Calculated properties

compound & symmetry & system & method & result \\
\hline
Ir3PdGeSi3 & Pm & - & revPBE & density of states within about 0.2 eV of the Fermi energy 0.236 states/eV per atom \\
Ge4 Ni1 Pt2 Zr1 & #6 & - & PBE & density of states within about 0.2 eV of the Fermi energy 0.544 states/eV per atom \\
Si7C & P-43m & -1.6% biaxial strain in the (111) plane & PBEsol & density of states within about 0.2 eV of the Fermi energy 0.075 states/eV per atom; energy difference ΔE with respect to the unstrained lattice 6.998 meV atom⁻¹; mean biaxial stress (tension positive) -4.137 GPa \\
Bi1 O2 & #136 & - & LDA (VWN) & density of states within about 0.2 eV of the Fermi energy 0.381 states/eV per atom \\